## Ba4PtP (space group P2/m), +1% biaxial strain in the (010) plane, other dimensions held
LDA results
calculated band gap: 0.00 eV

## RhCdTlBr6 (space group P312)
PBEsol results
calculated band gap: 1.26 eV

## Al2HfSi (space group I-4m2)
HSE06 results
calculated band gap: 0.00 eV

## Al4P3As (space group R3m), at 6 GPa
DD-RSH-CAM results
calculated band gap: 2.05 eV

## TlScGeI6 (space group P312)
CAM-B3LYP results
calculated band gap: 5.60 eV

## Au2SiS3 (space group Cc)
HSE06 results
calculated band gap: 2.71 eV

## Si7C (space group Amm2), -3% biaxial strain parallel to (010), zero out-of-plane strain
PBEsol results
calculated band gap: 0.00 eV

## PtSnTe3S (space group P3m1)
LDA (VWN) results
calculated band gap: 0.00 eV